According to GGA-PBE, CdZnTe₂ [No. 156] (remark: without LO-TO splitting) has a highest-frequency Γ mode without LO–TO splitting of 163 cm-1.
According to GGA-PBE, Pb2TiHfO6 [P4mm] (remark: doubtful: it includes the strain energy of another functional's geometry) has a formation energy of -2.4 eV per atom.
At the SevenNet-0 (machine-learned potential) level, Sr₂ZrHfS₆ [No. 164] shows an elastic constant C11 of 56.26 GPa, an elastic constant C12 of 31.89 GPa, an elastic constant C13 of 11.85 GPa, an elastic constant C33 of 101.6 GPa and an elastic constant C44 of -71.19 GPa.
According to r²SCAN, Zr2InN2 [I4/mmm] (at 2 GPa) has a density of states within about 0.2 eV of the Fermi energy of 0.449 states/eV per atom.
At the PET-MAD-S 1.6+D3(BJ) (machine-learned potential) level, InI3 [P21/c] (+1.5% biaxial strain in the (001) plane) shows a strain energy per atom of 0.785 meV/atom and a mean in-plane stress σ_∥ (positive = tensile) of 0.184 GPa.
According to GGA-PBEsol, GaAl₂N₃ [No. 164] (+2.4% (101̄0) biaxial strain) has a strain energy per atom of 17.22 meV/atom and a mean in-plane stress σ_∥ (positive = tensile) of 12.72 GPa.
At the PBE+D3(BJ) level, W₃MoSe₈ [No. 187] (biaxially strained by -3% in the (0001) plane, cell otherwise fixed) shows a strain energy per atom of 28.52 meV/atom and a mean in-plane stress σ_∥ (positive = tensile) of -8.079 GPa.
According to GGA-PBEsol, Nb₃Ga [No. 221] (remark: doubtful: the k-mesh, or the interpolation on it, may be too coarse) has a density of states within about 0.2 eV of the Fermi energy of 1.125 states/eV per atom and a mean carrier speed at the Fermi energy of 3.374 10⁵ m/s.
According to PBEsol+D3(BJ), CdZnAsI [R3m] has a lowest zone-centre optic mode frequency (negative when imaginary) of 37.10 cm-1.
At the r²SCAN level, Hf3Zr2N5 [Immm] (+1% biaxial strain in the (100) plane) shows a density of states within about 0.2 eV of the Fermi energy of 0.297 states/eV per atom, a strain energy per atom of 3.572 meV/atom and a mean in-plane stress σ_∥ (positive = tensile) of 5.205 GPa.
At the mBJ level, CaCNSb [No. 160] (remark: doubtful) shows a calculated bandgap of 0.0 eV.
According to GGA-PBEsol, LiRuP [No. 189] (remark: without LO-TO splitting) has a highest-frequency Γ mode without LO–TO splitting of 520 cm-1.